DFT (PBE) gives W3MoSeS5Te2 [No. 6] (remark: doubtful: it includes the strain energy of another functional's geometry) an energy relative to the composition-weighted average of W3MoS6Te2 and W3MoSe6Te2 in their Pm forms of 0.478 meV/atom.